Simulation summary

| formula | symmetry | case | method | density of states within about 0.4 eV of the Fermi level [states/eV per atom] |
|---|---|---|---|---|
| PdSn4 | No. 12 | - | r2SCAN | 0.430 |
| HfZrN2 | No. 187 | Mo_Zr, 1 out of 9 | HSE06 | 0.212 |